First-principles data

compound & symmetry & functional & result \\
\hline
monoclinic Co(HSeO₃)₂·2H₂O & P2₁/c & r²SCAN+U+rVV10 & nearest neighbours (H–O) 0.98 Å; nearest neighbours (Se–O) 1.68 Å; nearest neighbours (Co–O) 2.05 Å \\
monoclinic BiInSeS₂ & P2₁/m & r²SCAN+rVV10 & nearest neighbours (In–S) 2.47 Å; nearest neighbours (In–Se) 2.55 Å; nearest neighbours (Bi–S) 2.71 Å \\